Computed values

DD-r²SCAN + one-dimensional multiphonon theory with HSE06 coupling predicts that C_i–P_C in 4H-silicon carbide (on the hexagonal site of C, net spin 0 μB at charge +3 and 1 μB at charge +2, in a metastable form at charge +2) (remark: it has rearranged away from the named sites; the pair isn't bound at some charges; the repulsion is overstated; depends on where the coupling is taken; such values missed their lab check badly, and real capture can be far faster) has a direct multiphonon hole capture cross-section at 300 K, charge state +2 of 1.1e-22 cm².